Task: estimate the r2SCAN+rVV10 result for TlAuTe2 [P4/mbm].
Answer: ΔH_f -0.2 eV atom⁻¹

Task: estimate the r2SCAN result for EuCu₂Si₂ [I4/mmm, No. 139].
Answer: modulus of elasticity in shear 68 GPa and E 166 GPa

Q: What does r2SCAN give for Ca₂H(BH₄)₃ [I4̄m2, No. 119]?
A: The crystallographic density D_x is 1.40 g/cm3, the energy above the convex hull of competing phases is 43 meV per atom and the atomisation energy per atom is 3.33 eV atom⁻¹.

Q: What does r2SCAN give for CuNb₄N₅ [P6̄m2, No. 187] (non-spin-polarized)?
A: The volume is 11 A^3/atom.

Task: estimate the r2SCAN+rVV10 result for KHSO4·H2O [P1].
Answer: volume 12 A^3/atom

Task: estimate the r2SCAN result for Pb(AsF₆)F [P1̄, No. 2].
Answer: calculated band gap 5.2 eV

Task: estimate the r2SCAN+rVV10 result for WBS [P-3m1].
Answer: crystallographic density D_x 9.41 g/cm3, atomisation energy per atom 6.38 eV atom⁻¹ and density of states at the Fermi energy 0.202 per eV per atom

Task: estimate the rev-vdW-DF2 result for Ge₂H₃ICl₂ [P1, No. 1].
Answer: magnetic moment per atom 0.0 Bohr magnetons per atom

Q: What does r2SCAN give for β-LiSn [I41/amd]?
A: The crystallographic density D_x is 4.93 g/cm3, the energy above the convex hull of competing phases is -21 meV per atom, the atomisation energy per atom is 2.75 eV atom⁻¹ and the density of states at the Fermi energy is 0.24 per eV per atom.

Q: What does r2SCAN+rVV10 give for Sc2O(OH)2Br2·H2O [P-1]?
A: The crystallographic density D_x is 3.22 g/cm3, the energy above the convex hull of competing phases is 19 meV per atom and the atomisation energy per atom is 4.75 eV atom⁻¹.

Task: estimate the r2SCAN result for Ti3ZnGa4Al2 [Cmmm].
Answer: volume 15 A^3/atom

Task: estimate the r2SCAN+D3 result for Nb₃SI₇ [P3m1, No. 156].
Answer: volume 31 A^3/atom

Q: What does r2SCAN give for ReRu₄B₅ [Amm2, No. 38]?
A: The bulk modulus K is 331 GPa.

Task: estimate the r2SCAN result for RbSrFe4As4 [P4/mmm].
Answer: largest local moment 2.90 μB, magnetization 0.00 T, Fermi-level spin polarization magnitude 0.0 % and min(E_non-FM) − E_FM -242 meV per magnetic atom

Task: estimate the r2SCAN result for PtCrO₄ [I4₁md, No. 109].
Answer: magnetic moment per atom 0.3 Bohr magnetons per atom

Q: What does PBEsol+DMFT at 600 K give for Ca2ReTcO6 [P21/c] (double counting: following, kelvin: 600)?
A: The percentage of magnetic-ion-derived states at the poorer edge of the DMFT gap E_g, reported as 0 if E_g is zero or set by a wide band is 0.0 %.

Task: estimate the r2SCAN result for RhAsO4 [I41md].
Answer: crystallographic density D_x 6.70 g/cm3, energy above the convex hull of competing phases -7 meV per atom and atomisation energy per atom 4.39 eV atom⁻¹

Q: What does HSEsol give for BaAg₂SnSe₄ [I222, No. 23]?
A: The ΔH_f is -0.9 eV atom⁻¹.

Q: What does r2SCAN+rVV10 give for NaMn₂AsTe [P2/m, No. 10]?
A: The crystallographic density D_x is 4.64 g/cm3, the energy above the convex hull of competing phases is 36 meV per atom and the atomisation energy per atom is 3.36 eV atom⁻¹.

Task: estimate the PBE+U result for MnFeO₂(OH)₂ [Fdd2, No. 43].
Answer: energy gain of the most stable altermagnetic configuration over the lowest non-altermagnetic one 0.3 meV per magnetic atom, average AM spin splitting 0.065 eV and max. AM spin splitting 0.26 eV

Q: What does r2SCAN give for ordered Cs₀.₅Li₀.₅F [C2/c, No. 15]?
A: The crystallographic density D_x is 4.16 g/cm3 and the atomisation energy per atom is 4.01 eV atom⁻¹.

Task: estimate the r2SCAN result for Li₄ZnIrO₆ [C2, No. 5].
Answer: volume 9 A^3/atom

Q: What does r2SCAN give for LuAuSi [P6̄m2, No. 187]?
A: The bulk modulus K is 95 GPa.

Q: What does r2SCAN+rVV10 give for rock-salt SrS [Fm3̄m, No. 225]?
A: The crystallographic density D_x is 3.65 g/cm3, the energy above the convex hull of competing phases is -387 meV per atom and the atomisation energy per atom is 5.00 eV atom⁻¹.
Experiment gives it a density of 3.7 g/cm³ (cubic, 288 K) and a cohesive energy of 212 kcal/mol (0 K).

Q: What does r2SCAN give for BeCO₃ [I4̄, No. 82]?
A: The crystallographic density D_x is 1.98 g/cm3, the energy above the convex hull of competing phases is 37 meV per atom and the atomisation energy per atom is 6.01 eV atom⁻¹.

Q: What does r2SCAN+U give for Li₂Fe₃OsO₈ [Cc, No. 9]?
A: The largest local moment is 3.94 μB and the magnetization is 0.00 T.

Task: estimate the r2SCAN result for Tl₂HgSnTe₄ [I4̄2m, No. 121].
Answer: ΔH_f -0.3 eV atom⁻¹

Q: What does r2SCAN give for Cd₂P₂Se₆ [R3̄, No. 148]?
A: The crystallographic density D_x is 4.81 g/cm3, the energy above the convex hull of competing phases is -72 meV per atom and the atomisation energy per atom is 2.83 eV atom⁻¹.
As measured, it has a density of 5.03 g/cm³ (rhombohedral, experimental density).

Q: What does r2SCAN give for BaLa₂Th₂O₈ [R3̄m, No. 166]?
A: The volume is 16 A^3/atom.

Q: What does PBE give for LaRhPd₂ [P4/mmm, No. 123]?
A: The crystallographic density D_x is 10.18 g/cm3, the energy above the convex hull of competing phases is 117 meV per atom, the atomisation energy per atom is 4.93 eV atom⁻¹ and the density of states at the Fermi energy is 0.98 per eV per atom.

Task: estimate the PBE result for Sc₂Pt₂In [P4/mbm, No. 127].
Answer: crystallographic density D_x 10.18 g/cm3, energy above the convex hull of competing phases -11 meV per atom, atomisation energy per atom 5.37 eV atom⁻¹ and density of states at the Fermi energy 0.58 per eV per atom

Task: estimate the HSE06 result for Tl₄GeS₄ [Cc, No. 9].
Answer: calculated direct band gap 2.66 eV